{"compound": "V,N-codoped t-HfO₂ (P42/nmc) with 6.25% V on the cation sublattice and 3.12% N on the anion sublattice", "system": "stress-free, one quasi-random Hf30V2O62N2 cell", "method": "r²SCAN+rVV10", "remark": "the tetragonal cell is distorted, and is tetragonal only on average", "mean Z* of V [e]": 4.82, "mean Z* of Hf [e]": 5.31, "mean Z* of O [e]": -2.64, "mean Z* of N [e]": -2.59}